Calculated properties

Task: estimate the HSE result for a Ti vacancy defect in anatase TiO2 (charge -3, spin 1/2, about C2v symmetry, nucleus: Ti with 6 O at 1.80 to 2.16 Å, 1.98 Å from the atom with the most spin, mean of 2 alike) (remark: this charge is never the stable one).
Answer: ⁴⁷Ti isotropic hyperfine coupling constant 4.52 MHz, anisotropic HFCC b(⁴⁷Ti) in A∥ = A_iso + 2b -0.17 MHz, e²qQ/h of ⁴⁷Ti -15.6 MHz, EFG asymmetry parameter η 0.71, Voronoi spin population of the atom -0.027 electrons and integrated s spin density inside the atomic PAW sphere -0.002 electrons

Q: What does HSE give for Ti on Si's site next to a vacancy of C in 4H-SiC (space group P63mc) (4H polytype, charge +1, spin 1/2, on the hexagonal site of C and the quasi-cubic site of Si, about Cs symmetry, nucleus: Ti with 3 C at 2.00 to 2.13 Å, part of the defect and with the most spin) (remark: transition-metal guests' couplings missed their lab check; much of the isotropic part may be the PAW potential's error; the orbital term is left out, and may be large)?
A: The ⁴⁷Ti isotropic hyperfine coupling constant is 6.47 MHz.